r²SCAN run on Al7P4Sb3 (No. 146), biaxial ε∥ = -2%, (11-20) plane finished: average electron effective mass = 0.32 mₑ
r²SCAN run on FeTi2BiO6 (No. 107), same cell size and shape as ScTi2BiO6 finished: magnetic moment per atom = 0.49 μB per atom
GGA-PBEsol run on PtNiGe2 (No. 6), biaxial ε∥ = +2.4%, (100) plane finished: average volume per atom = 15.0 Å³ per atom
MACE-MPA-0 (machine-learned potential) run on Cr3FeCo4 (No. 139) finished: modulus of rigidity (Hill average) = 107.5 GPa, polycrystalline Young's modulus (Hill) = 273.9 GPa, Voigt-Reuss-Hill Poisson ratio ν_VRH = 0.274, polycrystalline P-wave velocity = 6.357 km s⁻¹, transverse sound velocity vt of the polycrystalline aggregate = 3.547 km s⁻¹, Debye temperature from elastic constants = 530.8 K